We ran r2SCAN+rVV10 on H adsorbed on clean Nb(110), coverage 13.0 nm⁻² (0.92 nm² cell) (remark: from a provisional projection) and found that its average H–Nb ICOHP of added H bonded to 3 Nb is -1.66 eV and its ⟨ICOBI⟩(H–Nb), added H, CN_Nb = 3 is 0.25.